Crystal & Symmetry & System & Functional & Remark & Closest C-Co contact [Å] & Closest C-Al contact [Å] & d(C–nearest ideal Al site) [Å] & Jump length of C [Å] \\
\hline
CoAl & Pm-3m & C migration by the interstitial mechanism, at the highest saddle for diffusion in three dimensions, C next to 4 Co and 2 Al & r2SCAN & run without spin, though r2SCAN would give the crystal moments & 1.81 & 1.86 & 1.52 & 1.41 \\